First-principles data

[r2SCAN on HSE06 geometries] hexagonal La2O3 (P-3m1), F on O's site next to Ge on La's site, charge -1, spin 1/2, on the O site with 4 La at a mean 2.39 Å, about C1 symmetry, nucleus: Ge with 2 O at 1.93 to 1.99 Å and 1 La at 3.24 Å, part of the defect and with the most spin (remark: this charge is never the stable one; the sign means little, as η is near 1): e²qQ/h of ⁷³Ge = 48.8 MHz